Relaxed structures from a DFT study of the reaction Al-N-H* + TaCl5 → Al-N-TaCl4* + HCl (next cycle's ligand exchange; following N-H* + AlMe3 → N-AlMe2* + CH4 and then N-AlMe2* + NH3 → N-AlMe(NH2)* + CH4 and then N-AlMe(NH2)* + NH3 → N-Al(NH2)2* + CH4; the grafted Al is bonded to one N and two NH2 of the surface) on β-Si3N4(0001) with 6.0 NH2 and 6.0 NH per nm²

They can include metastable forms, forms that only their symmetry keeps from distorting, and reference structures, such as a clean host or a free molecule. Many lattices were held, and may come from another functional. Learned potentials proposed many of the starting structures, and made any amorphous part.

A slab (1 Al, 5 Cl, 48 H, 71 N, 45 Si and 1 Ta atoms), relaxed in r2SCAN+rVV10 with the first 60 atoms held:
171
Lattice="13.1581 0 0 -6.5791 11.3953 0 0 0 27.5" pbc="T T F"
H 10.907 0.976 6
H 6.859 1.361 6
H 1.971 1.461 6
H 4.328 4.775 6
H 0.28 5.159 6
H 8.55 5.26 6
H -2.251 8.573 6
H 6.859 8.958 6
H 1.971 9.058 6
H 4.546 1.866 6.36
H -0.657 2.727 6.36
H 9.268 3.005 6.359
H -2.033 5.664 6.36
H 5.922 6.525 6.36
H 2.69 6.803 6.359
H 4.546 9.463 6.36
H -0.657 10.323 6.36
H -3.89 10.602 6.359
N 8.772 0 7.197
Si 10.487 0.212 7.197
Si 7.731 1.378 7.197
Si 1.52 2.207 7.197
N -0.203 2.392 7.197
N 4.609 2.426 7.197
N 8.752 2.779 7.197
N 2.193 3.798 7.197
Si 3.908 4.011 7.197
Si 1.152 5.177 7.197
Si 8.099 6.006 7.197
N -1.97 6.225 7.197
N 6.376 6.19 7.197
N 2.173 6.577 7.197
N -4.386 7.597 7.197
Si -2.672 7.809 7.197
Si 7.731 8.975 7.197
Si 1.52 9.804 7.197
N -0.203 9.989 7.197
N 4.609 10.023 7.197
N -4.406 10.375 7.197
N 4.386 0 8.649
N 10.985 1.02 8.649
N 1.97 1.372 8.649
N 6.782 1.406 8.649
Si 5.059 1.591 8.649
Si -1.152 2.42 8.649
Si 9.251 3.586 8.649
N -2.193 3.798 8.649
N 4.406 4.818 8.649
N 0.203 5.205 8.649
N 8.549 5.171 8.649
Si -1.52 5.39 8.649
Si 5.427 6.218 8.649
Si 2.672 7.384 8.649
N 4.386 7.597 8.649
N -2.173 8.617 8.649
N 1.97 8.969 8.649
N 6.782 9.003 8.649
Si 5.059 9.188 8.649
Si -1.152 10.017 8.649
Si -3.908 11.183 8.649
N 8.775 0.002 10.121
Si 10.496 0.203 10.098
Si 7.742 1.392 10.096
Si 1.507 2.205 10.102
N -0.217 2.399 10.092
N 4.611 2.405 10.089
N 8.757 2.799 10.096
N 2.191 3.795 10.123
Si 3.911 3.996 10.106
Si 1.158 5.185 10.103
Si 8.086 6.013 10.101
N -1.961 6.213 10.096
N 6.36 6.193 10.098
N 2.183 6.587 10.094
N -4.387 7.604 10.135
Si -2.664 7.798 10.105
Si 7.732 8.99 10.099
Si 1.511 9.809 10.09
N -0.216 9.975 10.099
N 4.614 10.011 10.101
N -4.401 10.388 10.097
N 10.991 1.018 11.54
N 6.793 1.406 11.539
Si 5.074 1.556 11.535
Si 9.244 3.619 11.55
Si 2.678 7.395 11.546
N 1.98 8.978 11.537
N 6.779 9.013 11.549
N 1.95 1.367 11.555
Si -1.16 2.417 11.553
N 4.404 4.792 11.563
N 0.222 5.238 11.563
N 8.542 5.197 11.557
Si -1.499 5.396 11.563
Si 5.409 6.198 11.555
N -2.167 8.586 11.57
Si 5.052 9.212 11.588
Si -1.146 9.98 11.572
Si -3.913 11.191 11.562
N -2.192 3.808 11.654
N 4.389 7.601 11.653
N -2.187 11.361 11.651
N -0.147 2.438 12.934
N 4.555 2.396 12.904
N 8.712 2.762 12.928
N 6.42 6.215 12.928
N -4.427 10.316 12.949
Si 10.496 0.231 13.004
Si 7.706 1.382 13.01
Si 1.552 2.22 13.017
Si 3.924 3.966 13.036
Si 1.166 5.169 13.022
Si 8.103 5.999 13.032
N -2.021 6.252 12.95
N 2.191 6.544 12.953
Si -2.688 7.821 13.036
Si 7.713 8.944 12.985
Si 1.592 9.848 12.968
N -0.115 9.979 12.959
N 4.554 10.045 12.991
N 8.783 0.039 13.142
N 2.205 3.81 13.139
N 8.755 7.594 13.204
H 4.153 1.772 13.602
H 9.436 2.788 13.639
H -0.446 3.172 13.582
H -2.408 5.609 13.64
H 2.944 6.557 13.644
H -3.658 10.248 13.621
H -0.441 10.689 13.622
H 5.899 6.482 13.759
N 10.936 1.097 14.435
N 6.71 1.268 14.402
N 2.128 1.417 14.423
N 0.172 5.089 14.431
N -2.264 8.739 14.432
N 2.265 9.047 14.415
N 6.658 9.069 14.437
H 11.802 1.617 14.468
N 4.503 4.51 14.544
N 8.642 5.182 14.451
H 1.918 8.092 14.5
H 1.871 0.466 14.627
H 5.991 1.957 14.565
H 8.288 4.255 14.644
H 5.509 4.399 14.628
H -0.475 5.849 14.595
H -1.288 8.962 14.577
Al 4.377 9.057 14.569
H 6.701 10.059 14.682
H 4.285 5.459 14.852
H 10.228 1.454 15.062
N 4.404 7.334 15.213
H 7.112 8.573 15.204
H 1.933 9.552 15.24
H 7.166 0.983 15.259
H 2.251 1.981 15.252
H 0.669 4.843 15.278
H 8.694 5.742 15.291
H -2.705 8.45 15.294
H 5.244 7.108 15.74
H 4.5 11.132 15.761
H 3.656 7.207 15.893
N 4.529 10.174 16.155
H 5.5 10.048 16.441
Cl 8.606 0.237 17.054
Cl 2.124 8.397 17.577
Ta 3.577 10.187 18.126
Cl 11.58 0.603 18.543
Cl 5.231 8.633 18.663
Cl 2.665 10.382 20.231

A slab (1 Al, 5 Cl, 48 H, 71 N, 45 Si and 1 Ta atoms), relaxed in r2SCAN+rVV10 with the first 60 atoms held:
171
Lattice="13.1581 0 0 -6.5791 11.3953 0 0 0 27.5" pbc="T T F"
H 10.907 0.976 6
H 6.859 1.361 6
H 1.971 1.461 6
H 4.328 4.775 6
H 0.28 5.159 6
H 8.55 5.26 6
H -2.251 8.573 6
H 6.859 8.958 6
H 1.971 9.058 6
H 4.546 1.866 6.36
H -0.657 2.727 6.36
H 9.268 3.005 6.359
H -2.033 5.664 6.36
H 5.922 6.525 6.36
H 2.69 6.803 6.359
H 4.546 9.463 6.36
H -0.657 10.323 6.36
H -3.89 10.602 6.359
N 8.772 0 7.197
Si 10.487 0.212 7.197
Si 7.731 1.378 7.197
Si 1.52 2.207 7.197
N -0.203 2.392 7.197
N 4.609 2.426 7.197
N 8.752 2.779 7.197
N 2.193 3.798 7.197
Si 3.908 4.011 7.197
Si 1.152 5.177 7.197
Si 8.099 6.006 7.197
N -1.97 6.225 7.197
N 6.376 6.19 7.197
N 2.173 6.577 7.197
N -4.386 7.597 7.197
Si -2.672 7.809 7.197
Si 7.731 8.975 7.197
Si 1.52 9.804 7.197
N -0.203 9.989 7.197
N 4.609 10.023 7.197
N -4.406 10.375 7.197
N 4.386 0 8.649
N 10.985 1.02 8.649
N 1.97 1.372 8.649
N 6.782 1.406 8.649
Si 5.059 1.591 8.649
Si -1.152 2.42 8.649
Si 9.251 3.586 8.649
N -2.193 3.798 8.649
N 4.406 4.818 8.649
N 0.203 5.205 8.649
N 8.549 5.171 8.649
Si -1.52 5.39 8.649
Si 5.427 6.218 8.649
Si 2.672 7.384 8.649
N 4.386 7.597 8.649
N -2.173 8.617 8.649
N 1.97 8.969 8.649
N 6.782 9.003 8.649
Si 5.059 9.188 8.649
Si -1.152 10.017 8.649
Si -3.908 11.183 8.649
N 8.774 0.003 10.125
Si 10.496 0.205 10.098
Si 7.74 1.391 10.099
Si 1.508 2.207 10.101
N -0.217 2.399 10.091
N 4.614 2.405 10.092
N 8.757 2.798 10.096
N 2.192 3.797 10.121
Si 3.913 3.996 10.107
Si 1.159 5.186 10.102
Si 8.087 6.013 10.1
N -1.96 6.213 10.097
N 6.362 6.193 10.097
N 2.182 6.589 10.094
N -4.386 7.603 10.132
Si -2.664 7.798 10.105
Si 7.733 8.988 10.098
Si 1.51 9.809 10.093
N -0.217 9.978 10.099
N 4.611 10.012 10.097
N -4.403 10.387 10.097
N 10.991 1.016 11.543
N 1.956 1.371 11.549
N 6.795 1.404 11.547
Si 5.073 1.556 11.539
Si 9.248 3.62 11.548
Si 2.678 7.398 11.546
N 1.977 8.98 11.543
N 6.776 9.006 11.544
Si -1.157 2.416 11.554
N 4.41 4.791 11.563
N 0.224 5.241 11.562
N 8.545 5.197 11.556
Si -1.498 5.398 11.565
Si 5.41 6.199 11.553
N 4.388 7.6 11.646
N -2.168 8.589 11.568
Si 5.051 9.209 11.579
Si -1.151 9.984 11.57
Si -3.92 11.19 11.565
N -2.189 3.808 11.656
N -2.193 11.362 11.652
N -0.137 2.443 12.93
N 4.567 2.395 12.914
N 8.719 2.761 12.927
N 6.42 6.219 12.928
Si 10.503 0.221 13.007
Si 7.715 1.38 13.014
Si 1.563 2.222 13.012
Si 3.933 3.967 13.037
Si 1.171 5.166 13.018
Si 8.104 6.002 13.029
N -2.021 6.257 12.951
N 2.197 6.541 12.951
Si -2.692 7.827 13.035
Si 7.702 8.943 12.985
Si 1.587 9.844 12.981
N -0.12 9.992 12.953
N 4.56 10.038 12.985
N -4.451 10.323 12.952
N 2.215 3.813 13.131
N 8.789 0.036 13.165
N 8.753 7.597 13.192
H 4.138 1.773 13.601
H 9.438 2.809 13.641
H -0.433 3.18 13.576
H -2.414 5.617 13.641
H 2.957 6.552 13.636
H -3.698 10.279 13.641
H -0.455 10.69 13.621
H 5.894 6.437 13.769
N 10.991 1.083 14.428
N 6.735 1.281 14.427
N 2.162 1.424 14.409
H 11.873 1.579 14.406
N 0.173 5.078 14.422
H 1.904 8.043 14.421
N -2.277 8.746 14.43
N 2.218 9.014 14.416
N 6.647 9.024 14.447
N 4.508 4.515 14.546
N 8.637 5.185 14.452
H 5.999 1.957 14.575
H 8.268 4.263 14.636
H 5.511 4.395 14.644
H -0.493 5.821 14.587
H -1.307 8.97 14.596
Al 4.561 9.052 14.567
H 1.819 0.509 14.654
H 6.815 9.954 14.846
H 4.29 5.464 14.856
H 10.314 1.532 15.028
H 2.25 2.008 15.231
N 4.367 7.337 15.211
H 7.026 8.399 15.161
H 1.825 9.46 15.243
H 7.207 1.043 15.289
H 0.652 4.808 15.271
H 8.645 5.749 15.294
H -2.762 8.508 15.285
H 4.649 11.139 15.704
H 5.136 7.088 15.832
H 3.55 7.261 15.812
N 4.496 10.199 16.125
H 3.511 10.216 16.387
Cl -5.98 11.326 16.974
Cl 6.67 8.154 17.608
Ta 5.455 10.149 18.086
Cl 10.857 0.748 18.449
Cl 3.619 8.829 18.666
Cl 6.379 10.281 20.192

A slab (1 Al, 48 H, 71 N and 45 Si atoms), relaxed in r2SCAN+rVV10 with the first 60 atoms held:
165
Lattice="13.1581 0 0 -6.5791 11.3953 0 0 0 27.5" pbc="T T F"
H 10.907 0.976 6
H 6.859 1.361 6
H 1.971 1.461 6
H 4.328 4.775 6
H 0.28 5.159 6
H 8.55 5.26 6
H -2.251 8.573 6
H 6.859 8.958 6
H 1.971 9.058 6
H 4.546 1.866 6.36
H -0.657 2.727 6.36
H 9.268 3.005 6.359
H -2.033 5.664 6.36
H 5.922 6.525 6.36
H 2.69 6.803 6.359
H 4.546 9.463 6.36
H -0.657 10.323 6.36
H -3.89 10.602 6.359
N 8.772 0 7.197
Si 10.487 0.212 7.197
Si 7.731 1.378 7.197
Si 1.52 2.207 7.197
N -0.203 2.392 7.197
N 4.609 2.426 7.197
N 8.752 2.779 7.197
N 2.193 3.798 7.197
Si 3.908 4.011 7.197
Si 1.152 5.177 7.197
Si 8.099 6.006 7.197
N -1.97 6.225 7.197
N 6.376 6.19 7.197
N 2.173 6.577 7.197
N -4.386 7.597 7.197
Si -2.672 7.809 7.197
Si 7.731 8.975 7.197
Si 1.52 9.804 7.197
N -0.203 9.989 7.197
N 4.609 10.023 7.197
N -4.406 10.375 7.197
N 4.386 0 8.649
N 10.985 1.02 8.649
N 1.97 1.372 8.649
N 6.782 1.406 8.649
Si 5.059 1.591 8.649
Si -1.152 2.42 8.649
Si 9.251 3.586 8.649
N -2.193 3.798 8.649
N 4.406 4.818 8.649
N 0.203 5.205 8.649
N 8.549 5.171 8.649
Si -1.52 5.39 8.649
Si 5.427 6.218 8.649
Si 2.672 7.384 8.649
N 4.386 7.597 8.649
N -2.173 8.617 8.649
N 1.97 8.969 8.649
N 6.782 9.003 8.649
Si 5.059 9.188 8.649
Si -1.152 10.017 8.649
Si -3.908 11.183 8.649
N 8.773 0.003 10.117
Si 10.495 0.202 10.095
Si 7.742 1.394 10.097
Si 1.508 2.207 10.101
N -0.215 2.401 10.089
N 4.611 2.406 10.091
N 8.757 2.8 10.097
N 2.192 3.798 10.125
Si 3.912 3.997 10.106
Si 1.158 5.187 10.102
Si 8.086 6.01 10.102
N -1.96 6.214 10.096
N 6.361 6.192 10.097
N 2.183 6.588 10.094
N -4.387 7.602 10.136
Si -2.665 7.798 10.104
Si 7.731 8.988 10.1
Si 1.51 9.81 10.091
N -0.217 9.977 10.098
N 4.612 10.01 10.102
N -4.401 10.388 10.097
N 10.989 1.021 11.53
N 6.793 1.409 11.543
Si 5.074 1.561 11.538
Si -1.159 2.417 11.549
Si 2.678 7.399 11.546
N 1.975 8.977 11.538
N 1.957 1.372 11.553
Si 9.247 3.612 11.558
N -2.19 3.808 11.648
N 4.407 4.794 11.563
N 0.223 5.239 11.563
N 8.538 5.191 11.56
Si -1.499 5.393 11.562
Si 5.408 6.203 11.553
N 4.388 7.601 11.647
N -2.168 8.59 11.568
N 6.779 9.014 11.551
Si 5.051 9.213 11.594
Si -1.147 9.985 11.569
Si -3.914 11.193 11.561
N -2.189 11.366 11.653
N -0.142 2.432 12.923
N 4.563 2.403 12.913
N 8.735 2.756 12.943
N 6.418 6.225 12.928
Si 10.505 0.235 12.996
Si 7.721 1.383 13.005
Si 1.553 2.223 13.012
Si 3.928 3.974 13.036
Si 1.166 5.168 13.02
Si 8.103 6.003 13.029
N -2.024 6.251 12.95
N 2.189 6.544 12.951
Si -2.692 7.821 13.029
Si 7.71 8.951 12.99
Si 1.589 9.847 12.972
N -0.12 9.988 12.956
N 4.564 10.05 12.994
N -4.43 10.324 12.953
N 8.787 0.034 13.135
N 2.211 3.812 13.147
N 8.754 7.599 13.202
H 4.15 1.777 13.604
H 9.519 2.643 13.596
H -0.476 3.117 13.603
H -2.44 5.61 13.627
H 2.936 6.577 13.646
H -3.657 10.248 13.619
H -0.44 10.704 13.614
H 5.907 6.541 13.748
N 10.872 1.242 14.354
N 6.726 1.266 14.414
N 2.129 1.42 14.421
N 0.171 5.093 14.428
N 8.649 5.182 14.441
N -2.26 8.744 14.424
N 2.238 9.038 14.414
N 6.665 9.044 14.449
H 11.845 1.477 14.498
N 4.517 4.541 14.539
H 1.868 8.094 14.508
H -1.283 8.979 14.539
H 1.877 0.465 14.618
H 6.018 1.973 14.56
H 8.407 4.208 14.561
H 5.528 4.448 14.587
H -0.507 5.828 14.573
Al 4.444 9.149 14.629
H 4.306 5.501 14.82
H 6.724 10.004 14.79
H 10.455 0.872 15.202
H 2.254 1.986 15.247
N 4.377 7.395 15.249
H 7.079 8.475 15.186
H 1.989 9.582 15.24
H 7.232 1.072 15.268
H 0.658 4.85 15.281
H 8.621 5.699 15.309
H -2.67 8.423 15.292
H 5.173 7.139 15.83
H 3.568 7.227 15.843
N 4.398 10.239 16.124
H 4.996 11.041 16.273
H 4.36 9.737 17.004

A slab (1 Al, 4 Cl, 47 H, 71 N, 45 Si and 1 Ta atoms), relaxed in r2SCAN+rVV10 with the first 60 atoms held:
169
Lattice="13.1581 0 0 -6.5791 11.3953 0 0 0 27.5" pbc="T T F"
H 10.907 0.976 6
H 6.859 1.361 6
H 1.971 1.461 6
H 4.328 4.775 6
H 0.28 5.159 6
H 8.55 5.26 6
H -2.251 8.573 6
H 6.859 8.958 6
H 1.971 9.058 6
H 4.546 1.866 6.36
H -0.657 2.727 6.36
H 9.268 3.005 6.359
H -2.033 5.664 6.36
H 5.922 6.525 6.36
H 2.69 6.803 6.359
H 4.546 9.463 6.36
H -0.657 10.323 6.36
H -3.89 10.602 6.359
N 8.772 0 7.197
Si 10.487 0.212 7.197
Si 7.731 1.378 7.197
Si 1.52 2.207 7.197
N -0.203 2.392 7.197
N 4.609 2.426 7.197
N 8.752 2.779 7.197
N 2.193 3.798 7.197
Si 3.908 4.011 7.197
Si 1.152 5.177 7.197
Si 8.099 6.006 7.197
N -1.97 6.225 7.197
N 6.376 6.19 7.197
N 2.173 6.577 7.197
N -4.386 7.597 7.197
Si -2.672 7.809 7.197
Si 7.731 8.975 7.197
Si 1.52 9.804 7.197
N -0.203 9.989 7.197
N 4.609 10.023 7.197
N -4.406 10.375 7.197
N 4.386 0 8.649
N 10.985 1.02 8.649
N 1.97 1.372 8.649
N 6.782 1.406 8.649
Si 5.059 1.591 8.649
Si -1.152 2.42 8.649
Si 9.251 3.586 8.649
N -2.193 3.798 8.649
N 4.406 4.818 8.649
N 0.203 5.205 8.649
N 8.549 5.171 8.649
Si -1.52 5.39 8.649
Si 5.427 6.218 8.649
Si 2.672 7.384 8.649
N 4.386 7.597 8.649
N -2.173 8.617 8.649
N 1.97 8.969 8.649
N 6.782 9.003 8.649
Si 5.059 9.188 8.649
Si -1.152 10.017 8.649
Si -3.908 11.183 8.649
N 8.77 0.003 10.122
Si 10.491 0.206 10.097
Si 7.74 1.395 10.1
Si 1.506 2.204 10.104
N -0.216 2.398 10.092
N 4.613 2.406 10.092
N 8.756 2.8 10.097
N 2.192 3.796 10.133
Si 3.912 3.994 10.101
Si 1.155 5.185 10.105
Si 8.087 6.009 10.105
N -1.961 6.214 10.095
N 6.359 6.191 10.1
N 2.184 6.585 10.094
N -4.386 7.6 10.131
Si -2.664 7.798 10.105
Si 7.735 8.986 10.096
Si 1.509 9.809 10.091
N -0.217 9.976 10.1
N 4.607 10.013 10.09
N -4.4 10.388 10.096
N 10.983 1.024 11.536
N 6.794 1.414 11.549
Si 5.076 1.557 11.54
Si 2.672 7.395 11.548
N 1.976 8.976 11.536
N 6.777 9.012 11.539
N 1.954 1.368 11.557
Si -1.164 2.419 11.551
Si 9.244 3.613 11.56
N -2.194 3.808 11.647
N 4.409 4.795 11.56
N 0.215 5.229 11.562
N 8.531 5.188 11.563
Si -1.508 5.395 11.564
Si 5.414 6.206 11.561
N -2.171 8.59 11.569
Si 5.052 9.213 11.568
Si -1.145 9.978 11.574
Si -3.909 11.189 11.56
N 4.387 7.599 11.664
N -2.184 11.364 11.653
N -0.153 2.429 12.929
N 4.545 2.405 12.908
N 8.739 2.752 12.944
N 6.415 6.205 12.943
N -2.034 6.254 12.947
N 2.175 6.531 12.941
N -4.423 10.32 12.948
Si 10.501 0.228 12.999
Si 7.721 1.383 13.014
Si 1.538 2.21 13.019
Si 3.901 3.975 12.998
Si 1.142 5.164 13.029
Si 8.108 6 13.04
Si -2.702 7.823 13.035
Si 7.703 8.958 12.984
Si 1.594 9.841 12.976
N -0.114 9.976 12.959
N 4.546 10.047 12.951
N 8.786 0.034 13.151
N 2.196 3.803 13.171
N 8.74 7.604 13.186
H 4.128 1.78 13.599
H 9.506 2.681 13.616
H -0.488 3.109 13.614
H -2.43 5.619 13.641
H 2.905 6.524 13.649
H -3.646 10.224 13.608
H -0.447 10.671 13.633
H 5.97 6.621 13.758
N 10.92 1.163 14.389
N 6.717 1.274 14.414
N 2.113 1.397 14.425
N 0.152 5.093 14.435
N -2.286 8.742 14.432
N 2.286 9.039 14.4
N 6.632 9.105 14.409
H 11.892 1.402 14.531
H 6.013 1.987 14.547
N 4.447 4.708 14.468
N 8.656 5.199 14.457
H 1.977 8.075 14.512
Al 4.476 9.047 14.507
H 1.898 0.42 14.558
H 8.387 4.234 14.59
H 5.45 4.662 14.623
H -0.514 5.841 14.573
H -1.309 8.936 14.601
H 6.722 10.082 14.693
H 4.386 6.384 14.944
H 6.993 8.55 15.195
H 1.969 9.513 15.245
H 10.481 0.878 15.254
H 7.205 1.08 15.279
H 2.079 1.917 15.291
H 3.977 4.344 15.291
H 0.653 4.903 15.294
H 8.55 5.732 15.313
N 4.461 7.369 15.28
H -2.755 8.458 15.283
N 4.521 9.722 16.288
H 3.728 10.187 16.72
H 5.336 10.207 16.654
Cl 6.934 7.543 17.223
Ta 4.508 7.599 17.184
Cl 2.143 7.836 17.416
Cl 4.399 5.36 17.795
Cl 4.707 8.878 19.191

A slab (1 Al, 4 Cl, 47 H, 71 N, 45 Si and 1 Ta atoms), relaxed in r2SCAN+rVV10 with the first 60 atoms held:
169
Lattice="13.1581 0 0 -6.5791 11.3953 0 0 0 27.5" pbc="T T F"
H 10.907 0.976 6
H 6.859 1.361 6
H 1.971 1.461 6
H 4.328 4.775 6
H 0.28 5.159 6
H 8.55 5.26 6
H -2.251 8.573 6
H 6.859 8.958 6
H 1.971 9.058 6
H 4.546 1.866 6.36
H -0.657 2.727 6.36
H 9.268 3.005 6.359
H -2.033 5.664 6.36
H 5.922 6.525 6.36
H 2.69 6.803 6.359
H 4.546 9.463 6.36
H -0.657 10.323 6.36
H -3.89 10.602 6.359
N 8.772 0 7.197
Si 10.487 0.212 7.197
Si 7.731 1.378 7.197
Si 1.52 2.207 7.197
N -0.203 2.392 7.197
N 4.609 2.426 7.197
N 8.752 2.779 7.197
N 2.193 3.798 7.197
Si 3.908 4.011 7.197
Si 1.152 5.177 7.197
Si 8.099 6.006 7.197
N -1.97 6.225 7.197
N 6.376 6.19 7.197
N 2.173 6.577 7.197
N -4.386 7.597 7.197
Si -2.672 7.809 7.197
Si 7.731 8.975 7.197
Si 1.52 9.804 7.197
N -0.203 9.989 7.197
N 4.609 10.023 7.197
N -4.406 10.375 7.197
N 4.386 0 8.649
N 10.985 1.02 8.649
N 1.97 1.372 8.649
N 6.782 1.406 8.649
Si 5.059 1.591 8.649
Si -1.152 2.42 8.649
Si 9.251 3.586 8.649
N -2.193 3.798 8.649
N 4.406 4.818 8.649
N 0.203 5.205 8.649
N 8.549 5.171 8.649
Si -1.52 5.39 8.649
Si 5.427 6.218 8.649
Si 2.672 7.384 8.649
N 4.386 7.597 8.649
N -2.173 8.617 8.649
N 1.97 8.969 8.649
N 6.782 9.003 8.649
Si 5.059 9.188 8.649
Si -1.152 10.017 8.649
Si -3.908 11.183 8.649
N 8.77 0.003 10.122
Si 10.491 0.206 10.097
Si 7.74 1.395 10.099
Si 1.506 2.204 10.104
N -0.216 2.398 10.092
N 4.613 2.406 10.092
N 8.756 2.8 10.097
N 2.192 3.796 10.132
Si 3.912 3.994 10.101
Si 1.155 5.185 10.105
Si 8.086 6.009 10.105
N -1.96 6.214 10.095
N 6.359 6.192 10.1
N 2.183 6.585 10.094
N -4.386 7.6 10.131
Si -2.664 7.798 10.105
Si 7.735 8.986 10.096
Si 1.509 9.809 10.091
N -0.217 9.976 10.1
N 4.607 10.013 10.09
N -4.4 10.387 10.096
N 10.983 1.024 11.536
N 6.794 1.414 11.549
Si 5.076 1.557 11.539
Si 2.672 7.395 11.548
N 1.976 8.976 11.536
N 6.777 9.012 11.539
N 1.955 1.368 11.557
Si -1.165 2.419 11.551
Si 9.244 3.613 11.559
N -2.194 3.808 11.647
N 4.409 4.795 11.56
N 0.215 5.228 11.562
N 8.532 5.188 11.563
Si -1.507 5.395 11.564
Si 5.414 6.206 11.561
N -2.171 8.59 11.569
Si 5.053 9.213 11.568
Si -1.145 9.978 11.574
Si -3.91 11.189 11.56
N 4.386 7.6 11.664
N -2.184 11.364 11.653
N -0.153 2.428 12.929
N 4.546 2.405 12.908
N 8.738 2.753 12.944
N 6.415 6.205 12.943
N -2.033 6.254 12.947
N 2.174 6.531 12.941
N -4.423 10.32 12.948
Si 10.501 0.229 12.999
Si 7.72 1.383 13.014
Si 1.538 2.21 13.019
Si 3.901 3.975 12.998
Si 1.142 5.163 13.029
Si 8.108 6 13.04
Si -2.701 7.823 13.034
Si 7.703 8.957 12.984
Si 1.594 9.842 12.975
N -0.115 9.977 12.959
N 4.546 10.048 12.951
N 8.785 0.035 13.151
N 2.197 3.803 13.17
N 8.741 7.604 13.185
H 4.127 1.78 13.598
H 9.506 2.681 13.616
H -0.488 3.108 13.614
H -2.431 5.619 13.641
H -3.646 10.223 13.608
H -0.447 10.674 13.632
H 2.904 6.526 13.65
H 5.97 6.62 13.758
N 10.918 1.163 14.39
N 6.718 1.273 14.414
N 2.113 1.396 14.424
N 0.152 5.092 14.435
N -2.285 8.742 14.431
N 2.285 9.041 14.399
N 6.632 9.103 14.41
H 11.889 1.401 14.538
N 4.449 4.709 14.467
N 8.656 5.199 14.458
H 1.977 8.076 14.511
Al 4.475 9.049 14.507
H 1.897 0.419 14.557
H 6.015 1.985 14.553
H 8.387 4.234 14.591
H 5.452 4.663 14.62
H -0.514 5.84 14.573
H -1.308 8.938 14.6
H 6.722 10.08 14.695
H 4.384 6.384 14.942
H 6.992 8.546 15.194
H 1.966 9.513 15.245
H 10.47 0.886 15.253
H 7.206 1.073 15.278
H 2.079 1.916 15.29
H 3.98 4.346 15.291
H 0.654 4.903 15.294
H 8.55 5.733 15.314
N 4.455 7.37 15.278
H -2.752 8.456 15.283
N 4.52 9.722 16.288
H 3.728 10.189 16.718
H 5.335 10.205 16.655
Cl 6.926 7.529 17.219
Ta 4.5 7.598 17.183
Cl 2.136 7.85 17.414
Cl 4.378 5.361 17.799
Cl 4.711 8.876 19.189
